1. the aqueous cleavage of the Si-Cl bond of SiH3-Cl by water (helped by HF), 3 further explicit waters, etchant at 1 mol/L, associative path: PBE0-D3(BJ)/SMD//B3LYP-D4 (remark: this method missed its lab check) free energy of activation ΔG_act (25 °C, max. rise from reactants or any prior minimum) 27.7 kJ/mol, log10 of the reaction rate per bond in 1/s from the Eyring equation at 25 °C with 1 M etchant 7.9
2. the aqueous cleavage of the Si-C bond of Si(OH)3-CH3 (a cluster model of a low-k organosilicate) by water (helped by NH3), 3 further explicit waters, etchant at 1 mol/L, associative path: LC-ωPBE-D3(BJ)/SMD//B3LYP-D4 (remark: this method missed its lab check) free energy of activation ΔG_act (25 °C, max. rise from reactants or any prior minimum) 172.9 kJ/mol, log10 of the reaction rate per bond in 1/s from the Eyring equation at 25 °C with 1 M etchant -17.5
3. aqueous cleavage of the Sb-O bond of Sb(OH)2-OSb(OH)2 (a cluster model of the native oxide of a III-V compound of Sb) by acid hydrolysis with H3O⁺, plus 3 explicit H2O, etchant conc. 1 M, proceeding associatively: ωB97M-V/C-PCM//B3LYP-D4 (remark: this method missed its lab check; probably too high, as the hydronium must stay beside the bond) free energy of activation ΔG_act (25 °C, max. rise from reactants or any prior minimum) 33.5 kJ/mol, log10 of the reaction rate per bond in 1/s from the Eyring equation at 25 °C with 1 M etchant 6.9
4. cleavage of the Zn–O bond in the Zn(OH)(H2O)2–OSn(OH)3 cluster (a model of In, Ga, Zn or Sn oxide, e.g. IGZO or ITO) by aqueous OH⁻, hydrolytic pathway, 1 M etchant, 3 added explicit waters: ωB97M-V/SMD//B3LYP-D4 (remark: this method missed its lab check; the metal has fewer neighbors than in many solids, so may react far more easily than its film; the metal may hold too few waters; ωB97M-V's barriers on metals are below measured ones; forms with a further bridge, which can be much lower, were left out) free energy of activation ΔG_act (25 °C, max. rise from reactants or any prior minimum) 59.7 kJ/mol, log10 of the reaction rate per bond in 1/s from the Eyring equation at 25 °C with 1 M etchant 2.3